MgZnSe2 (Pmc21), self-trapped hole | r²SCAN+rVV10 (remark: no self-trapped carrier was found) | trapping energy 0.00 eV
Ba3As2P4O16 (C2/c), self-trapped hole | r2SCAN | trapping energy 1.01 eV | level above valence band 2.45 eV | distortion energy 1.44 eV
Ag2PSe3 (P2_12_12_1, No. 19), small electron polaron | r2SCAN | trapping energy 0.08 eV | level below conduction band 0.73 eV | distortion energy 0.65 eV | hopping barrier 0.08 eV
hawleyite (CdS), hole self-trapping | r2SCAN (remark: no self-trapped carrier was found) | trapping energy 0.00 eV
BaLa2O4 (Fd-3m), self-trapped electron | r2SCAN (remark: no self-trapped carrier was found) | trapping energy 0.00 eV
rutile MgF2 (P42/mnm), self-trapped hole | r2SCAN | trapping energy 1.42 eV | level above valence band 3.57 eV | distortion energy 2.15 eV | hopping barrier 0.07 eV
MgPt3O6 (Cmmm), self-trapped hole | r2SCAN (remark: no self-trapped carrier was found) | trapping energy 0.00 eV
AgCuZnSiTe4 (I-4, No. 82), hole self-trapping | r²SCAN+rVV10 (remark: no self-trapped carrier was found) | trapping energy 0.00 eV